Computed values

With AMSET (on r2SCAN's bands), we obtain for In$_2$Ga$_{13}$RhO$_{24}$ (space group P1, no. 1) (wavelength: 405, thickness: 1000, diameter: 30, bias: 2, gap: own, bands: semilocal) a mobility of electrons in the photodiode of 176.6 cm²/(V s) and a mobility of holes in the photodiode of 2.5 cm²/(V s).